| crystal | system | method | remark | (+2/+1) charge transition level above the VBM of 4H-SiC [eV] |
|---|---|---|---|---|
| interstitial C near the interface between nitrided SiO<sub>2</sub> and the (11-20) face of 4H-SiC | 2.3 Å into the 4H-SiC from interface 2, bonded to 1 C + 1 N + 1 Si at charge +2, bonded to 4 Si at charge -1 | TASK | one site in one model; one charge is only metastable; the defect moves or rebonds away from this site; its depth differs with its charge; the same calculation in HSE06 missed its lab check | -0.98 |